Calculated properties

- cubic Li7Hg (#225): r2SCAN meta-GGA width of the hyperbolic range of photon energy 0.00 eV, contrast of the reflectance between polarisations at 555 nm 0 points, ratio of the second-greatest to the greatest of the three principal plasma energies 1
- tetragonal Cs2CaH4 (#139): r²SCAN+rVV10 net magnetic moment 0.0 μB/atom
- orthorhombic SrHgTeS (#36): r²SCAN with independent particles and vdW-DF-cx's gap, at long wavelengths long-wave birefringence by independent particles 0.311, long-wave refractive index by independent particles 3.15
- cubic Ni6Ga2B (#225): r2SCAN meta-GGA net magnetic moment 0.0 μB/atom
- tetragonal SrPd2Be2 (#139): r2SCAN meta-GGA density 6.19 g/cm³, cohesive energy 3.90 eV/atom, states at Fermi level 0.271 per eV per atom
- LuZrPd2 (Fm-3m): r2SCAN meta-GGA density 10.32 g/cm³, energy above competing phases 74 meV/atom, cohesive energy 5.30 eV/atom, states at Fermi level 0.69 per eV per atom
- trigonal UV2O6 (#162): r²SCAN+U largest atomic moment 1.39 μB, magnetisation 0.45 T, lead of parallel spins over the best other order 5 meV per magnetic atom
- monoclinic KCaBO3 (#12): HSE06 hybrid DFT computed least direct gap 5.24 eV
- rhombohedral Ga2(CN2)3 (#167): r2SCAN meta-GGA net magnetic moment 0.0 μB/atom
- monoclinic NaZnVO4 (#7): GW (G0W0@r²SCAN) computed band gap 5.9 eV
- rhombohedral GaCr3S6 (#146): HSE06 hybrid DFT computed band gap 1.7 eV
- orthorhombic silver perrhenate (#74): r2SCAN meta-GGA density 4.90 g/cm³, cohesive energy 4.99 eV/atom; vs measured: AgReO4 (I41/a): density = 7.05 g/cm³ (298 K)
- tetragonal lithium triborate (#122): r²SCAN, of the electrons alone, at long wavelengths birefringence 0.039, refractive index 1.424; vs measured: LiB3O5 (Pna21): refractive index = 1.6 (single crystal); LiB3O5 (orthorhombic, Pna21): size of the birefringence = 0.046 (single crystal, at 532 nm)
- rhombohedral HgMnO3: r²SCAN+U net magnetic moment 0.6 μB/atom
- rhombohedral NaY4C2H (#166): r²SCAN+rVV10 formation energy -0.4 eV/atom
- Ca2CuAlC2 (Ibam): r²SCAN+rVV10 formation energy 0.1 eV/atom